At the r²SCAN level, monoclinic ordered ZnSe0.6Te0.4 (C2/m, #12) shows a mean Zn-site bond distance (CN = 6) of 2.770 Å. According to r²SCAN, monoclinic BaSr2ZnTe4 (P2/m, #10) has a mean Zn-site bond distance (CN = 6) of 3.198 Å. At the r²SCAN+D3(BJ) level, monoclinic ZnThBr6 (C2/m, #12) shows a mean Zn-site bond distance (CN = 6) of 2.634 Å. At the r²SCAN level, monoclinic TlZnInI2Br4 (C2, #5) shows a mean Zn-site bond distance (CN = 6) of 2.707 Å.